DFT (LDA) predicts that ZrTi<sub>3</sub>S<sub>8</sub> (space group C222, orthorhombic) has a density of electronic states g(E) within roughly 0.4 eV on either side of the Fermi level of 0.254 states/eV per atom.
DFT (PBEsol) gives Au<sub>2</sub>CuInSn<sub>4</sub> (space group Pmn2<sub>1</sub>, orthorhombic) (at 0.5 GPa) a density of electronic states g(E) within roughly 0.4 eV on either side of the Fermi level of 0.390 states/eV per atom.
DFT (PBEsol) gives PdMnSbBi (space group P3m1, trigonal) a density of electronic states g(E) within roughly 0.4 eV on either side of the Fermi level of 0.628 states/eV per atom and a largest on-site spin moment of 3.363 μB.
DFT (r2SCAN) predicts that Zr<sub>2</sub>CN (space group Pnnm, orthorhombic) has a density of electronic states g(E) within roughly 0.4 eV on either side of the Fermi level of 0.303 states/eV per atom and a ΔE relative to the Pm configuration of 3.044 meV atom⁻¹.
PBE+D3(BJ) gives W3ReS4Se4 (space group P-6m2) a density of electronic states g(E) within roughly 0.4 eV on either side of the Fermi level of 0.233 states/eV per atom, a spin polarisation of the electronic states near the Fermi level of 19.20 % and a largest on-site spin moment of 0.408 μB.
rev-vdW-DF2 gives Mo<sub>4</sub>S<sub>3</sub>Te<sub>5</sub> (space group Pm, monoclinic) a density of electronic states g(E) within roughly 0.4 eV on either side of the Fermi level of 0.368 states/eV per atom.
DFT (PBEsol) gives HfVO4 (space group Pmc21) a density of electronic states g(E) within roughly 0.4 eV on either side of the Fermi level of 0.235 states/eV per atom, a spin polarisation of the electronic states near the Fermi level of 68.53 % and a largest on-site spin moment of 0.700 μB.
LAK gives Cu<sub>4</sub>SnBi<sub>10</sub> (space group R3m, rhombohedral) (on the lattice of Cu4SnSb10) a density of electronic states g(E) within roughly 0.4 eV on either side of the Fermi level of 0.507 states/eV per atom.
DFT (r2SCAN) predicts that Ba<sub>2</sub>FeNbO<sub>6</sub> (barium iron niobate) (space group P4/mmm, tetragonal) (P4/mmm order with 33% unlike pairs) (remark: not the ground state) has a density of electronic states g(E) within roughly 0.4 eV on either side of the Fermi level of 0.141 states/eV per atom, a spin polarisation of the electronic states near the Fermi level of -53.87 % and a largest on-site spin moment of 4.015 μB.
DFT (r2SCAN) gives ZrTi<sub>3</sub>N<sub>4</sub> (space group I4/mmm, tetragonal) a density of electronic states g(E) within roughly 0.4 eV on either side of the Fermi level of 0.415 states/eV per atom.
RPBE gives SnSi<sub>2</sub>CGe<sub>2</sub> (space group P3m1, trigonal) (remark: doubtful) a density of electronic states g(E) within roughly 0.4 eV on either side of the Fermi level of 0.115 states/eV per atom.
DFT (PBE) predicts that Co6GeSi5 (space group Pmm2) (-0.75% uniaxial strain along [001]) has a density of electronic states g(E) within roughly 0.4 eV on either side of the Fermi level of 0.627 states/eV per atom, a spin polarisation of the electronic states near the Fermi level of -6.87 % and a largest on-site spin moment of 0.479 μB.
AM05 predicts that Hf<sub>3</sub>CN<sub>2</sub> (space group C2/m, monoclinic) has a density of electronic states g(E) within roughly 0.4 eV on either side of the Fermi level of 0.245 states/eV per atom.
TPSS gives Ge<sub>3</sub>As<sub>4</sub> (space group P6<sub>3</sub>/m, hexagonal) a density of electronic states g(E) within roughly 0.4 eV on either side of the Fermi level of 0.273 states/eV per atom.
DFT (PBE) gives Co2Si (space group Fm-3m) (no spin) (remark: doubtful) a density of electronic states g(E) within roughly 0.4 eV on either side of the Fermi level of 1.284 states/eV per atom.
DFT (PBEsol) predicts that Zr3NbO8 (space group R-3m) (remark: doubtful) has a density of electronic states g(E) within roughly 0.4 eV on either side of the Fermi level of 0.319 states/eV per atom.